DFT results

According to PBEsol+DMFT, Cs2NbBr6 in C2/m has a largest lasting moment of a d shell in the paramagnet of 0.951 μB and a largest instantaneous moment of a d shell of 1.665 μB.

According to PBE0-1/3, CrBr2 in C2/m has a net moment of 0.00 μB/atom.

At the SevenNet-0 (machine-learned potential) level, orthorhombic Pb3SnIn2Fe6 in Imm2 (pressure: 3 GPa) (remark: not the ground state) shows a volume of 18.9 Å³/atom.

According to DFT (PBEsol), L12 AlPt3 has a density of states within about 0.2 eV of the Fermi level of 0.657 states/eV per atom and a mean Fermi velocity of 3.867 10⁵ m/s.

According to HSEsol, Cu2ZnGaTe4 in I-4 (+1% uniaxial strain along [100], other dimensions held) has a density of states within about 0.2 eV of the Fermi level of 0.393 states/eV per atom.

At the PET-OMat-S+D3(BJ) (machine-learned potential) level, baddeleyite-type ScOF ((001)-plane biaxial strain: +2%) shows an energy relative to the unstrained cell of 7.777 meV/atom and a mean in-plane stress, positive in tension of 5.158 GPa.

According to DFT (PBEsol), chalcopyrite MgSiN2 in I-42d ((001)-plane biaxial strain: -2.4%) has a strain normal to the (001) plane of 3.687 %.

At the hybrid DFT (HSE06) level, tetragonal SnRb2Br2I2 in I4/mmm shows a volume of 45.1 Å³/atom.